DFT results

Crystal  Symmetry  Case  Functional  Remark  Result
Mo2V3Nb2  R-3m  -  PBEsol+DMFT  -  maximum dynamically screened moment of a d shell in the paramagnetic state 0.381 μ_B; largest instantaneous d-shell moment m_inst 1.921 μ_B; quasiparticle mass enhancement factor m*/mb 1.266
AgCoZr4(110) surface  P4/mmm  4.5 Å film  HSE12s  doubtful: the cells may be in different spin or electronic states, so their differences needn't come from the stated change  spin polarization near the Fermi level 30.67 %
Ti2HfN2  Immm  -  DFT (PBEsol)  -  electronic density of states near the Fermi level (within about 0.2 eV) 0.385 states/eV per atom; Hill-averaged shear modulus GH 141.8 GPa; isotropic Young's modulus in the Voigt–Reuss–Hill (VRH) scheme 348.4 GPa; ν (Hill average) 0.229; vL (polycrystal) 6.963 km/s; polycrystalline shear wave velocity 4.131 km/s
Ag2Sc2C  -  (11-20)-oriented slab, about 10 Å thick (on the ordered crystal's own axes), with Hf for the outermost Sc  DFT (PBEsol)  -  electronic density of states near the Fermi level (within about 0.2 eV) 0.566 states/eV per atom
HgCd2S3  Imm2  -  HSE12  -  optical absorption threshold at 10 per micron 3.073 eV; extinction coefficient at 589 nm 0.285; 193 nm refractive index 2.570; extinction coefficient at 193 nm 0.929
CuK5Sb2(10-10) surface  R-3m  8.5 Å film  BLYP  doubtful: it includes the strain energy of another functional's geometry  specific surface energy 0.36 J/m²
PbCa2Br6  C2/m  two-dimensional (2D) nanosheet, 1 layer  HSE06+D3  -  mean NN distance 2.929 Å; vertical height h between the lowest and highest atoms 3.266 Å; lattice parameter a 4.310 Å; lattice parameter b 22.57 Å
GaCu2Ni3(100) surface  Cmmm  11.0 Å film  HSE06 hybrid DFT  -  vacuum work function 4.67 eV
Y5AgZn2  Fmmm  Cd substituting for Zn, 1 in 8  DFT-LDA  doubtful: it includes the strain energy of another functional's geometry  energy of substitution 0.17 eV
ZrTiAg8  C2/m  -  DFT-LDA  -  E_f -0.04 eV per atom
Ga2HgSe3Te  P1  -  r2SCAN meta-GGA  -  lattice parameter a 5.883 Å; lattice parameter b 5.967 Å; length of lattice vector c 6.853 Å
ScAsTe  P4/nmm  neutral missing Te atom (VTe), 24-atom cell  optB88-vdW  doubtful  electronic density of states near the Fermi level (within about 0.4 eV) 0.270 states/eV per atom
Cu3Co4  R-3m  -  r2SCAN meta-GGA  -  electronic density of states near the Fermi level (within about 0.2 eV) 0.514 states/eV per atom; spin polarization near the Fermi level -47.33 %; largest on-site spin moment 1.883 μ_B
TiIr2RhAl4  R-3m  (11-20) surface, 6.4 Å film  HSE06 hybrid DFT  not the ground state  magnetization M 0.14 μB/atom
Nb3Te4  P6_3/m  Ca substituting for Nb (CaNb), 1 in 12  r2SCAN meta-GGA  -  lattice parameter a 10.99 Å; length of lattice vector c 3.743 Å; doped-site bond distance d_avg, averaged over the 8 nearest neighbours 3.131 Å; relative change in mean atomic volume 4.211 %
BaAg3In  -  (100) film, about 8 Å thick  HSE06 hybrid DFT  -  electronic density of states near the Fermi level (within about 0.2 eV) 0.540 states/eV per atom